First-principles data

We ran r²SCAN on In14GaBi (P4/mmm) and found that its Vzz(Bi) is -8.72 ×10²¹ V/m², its η of the EFG at Bi is 0.00, its size of the Bi NMR quadrupolar coupling CQ is 88.9 MHz and its frequency of the uppermost Bi NQR line is 14.8 MHz.

When Sr3CaNp2N6 (C2/m) is calculated with r²SCAN, the Vzz(Ca) is -5.47 ×10²¹ V/m², the η of the EFG at Ca is 0.27, the size of the Ca NMR quadrupolar coupling CQ is 5.39 MHz and the frequency of the uppermost Ca NQR line is 1.15 MHz.